Simulation summary

Calculations on orthorhombic NiPdSi₂ [Pmn2₁] (-1% (010) biaxial strain) with LDA yield an a-axis lattice constant of 3.357 Å, a cell length b of 5.380 Å, a lattice parameter c of 5.715 Å, a density ρ of 7.120 g/cc, an average nearest-neighbor distance of 2.311 Å and a shortest Pd–neighbor distance in the first coordination shell of 2.315 Å.
With GGA-PBEsol, we obtain for rhombohedral TaBiBa₂O₆ [R3̄] (uniaxial [0001] strain of -1%) an a-axis lattice constant of 6.105 Å, a lattice parameter c of 14.50 Å, a density ρ of 8.093 g/cc, an average nearest-neighbor distance of 2.173 Å, a shortest O–neighbor distance in the first coordination shell of 1.995 Å and a longest O–neighbour distance in the first coordination sphere of 1.995 Å.
With GGA-PBEsol, we obtain for tetragonal ordered W₀.₅Mo₀.₅S₃ [P4/mmm] (under an applied pressure of 4 GPa) an a-axis lattice constant of 4.576 Å, a lattice parameter c of 9.161 Å, a density ρ of 4.087 g/cc and an average nearest-neighbor distance of 2.288 Å.
With PBE+D3(BJ), we obtain for trigonal SnZrHfSe₆ [P3m1] (+2% (0001) biaxial strain) an a-axis lattice constant of 3.838 Å, a lattice parameter c of 18.00 Å, a density ρ of 6.234 g/cc, an average nearest-neighbor distance of 2.709 Å, a shortest Hf–neighbor distance in the first coordination shell of 2.692 Å and a longest Hf–neighbour distance in the first coordination sphere of 2.693 Å.
When ZnCr2S4 (Fd-3m) is measured, a = 9.9 Å (spinel) and the density is 4.045 g/cm³ (kalininite, spinel, natural mineral with minor Cu, V and Sb, calculated from X-ray cell). With GGA-PBE, we obtain for spinel zinc thiochromite an a-axis lattice constant of 10.03 Å, a density ρ of 3.913 g/cc, an average nearest-neighbor distance of 2.370 Å, a shortest Cr–neighbor distance in the first coordination shell of 2.408 Å and a longest Cr–neighbour distance in the first coordination sphere of 2.408 Å.
With PBE+U, we obtain for orthorhombic CrSrRbO₃ [Cmce] an a-axis lattice constant of 5.741 Å, a cell length b of 11.47 Å and a lattice parameter c of 12.75 Å.
Measurements on unstrained Ti2O3 (corundum, R-3c) find a = 5.157, c = 13.61 Å (296 K, X-ray diffraction) and a density of 4486 kg/m³ (calculated density). Calculations on corundum-type titanium(III) oxide [R3̄c] (+2% (0001) biaxial strain) with GGA-PBEsol yield an a-axis lattice constant of 5.145 Å, a lattice parameter c of 13.60 Å, a density ρ of 4.594 g/cc, an average nearest-neighbor distance of 2.017 Å, a shortest O–neighbor distance in the first coordination shell of 2.017 Å and a longest O–neighbour distance in the first coordination sphere of 2.068 Å.
With GGA-PBE, we obtain for tetragonal Cr₃W₂Ta₃N₄ [P4mm] (-1.2% (001) biaxial strain) an a-axis lattice constant of 2.990 Å, a lattice parameter c of 15.14 Å, a density ρ of 13.78 g/cc, an average nearest-neighbor distance of 2.114 Å, a shortest Ta–neighbor distance in the first coordination shell of 2.141 Å and a longest Ta–neighbour distance in the first coordination sphere of 2.335 Å.
With GGA-PBE, we obtain for HfZrSnO6 [P3m1] an a-axis lattice constant of 3.576 Å, a lattice parameter c of 9.069 Å, a density ρ of 8.010 g/cc, an average nearest-neighbor distance of 2.201 Å, a shortest Zr–neighbor distance in the first coordination shell of 2.203 Å and a longest Zr–neighbour distance in the first coordination sphere of 2.292 Å.
Calculations on TaNbP2 [Imm2] (+1.6% biaxial strain in the (001) plane) with GGA-PBE yield an a-axis lattice constant of 3.385 Å, a cell length b of 3.400 Å, a lattice parameter c of 11.26 Å, a density ρ of 8.606 g/cc, an average nearest-neighbor distance of 2.544 Å and a shortest P–neighbor distance in the first coordination shell of 2.544 Å.
Calculations on monoclinic AlScYN₃ [C2/m] (uniaxial [001] strain of +1.2%) with GGA-PBE yield an a-axis lattice constant of 10.54 Å, a cell length b of 3.204 Å, a lattice parameter c of 9.169 Å, a density ρ of 4.797 g/cc, an average nearest-neighbor distance of 2.160 Å and a shortest Y–neighbor distance in the first coordination shell of 2.316 Å.
Calculations on tetragonal PbZnS₂ [P4mm] (under an applied pressure of 3 GPa) with rev-vdW-DF2 yield an a-axis lattice constant of 4.796 Å, a lattice parameter c of 3.705 Å, a density ρ of 6.560 g/cc, an average nearest-neighbor distance of 2.556 Å, a shortest Pb–neighbor distance in the first coordination shell of 3.030 Å and a longest Pb–neighbour distance in the first coordination sphere of 3.031 Å.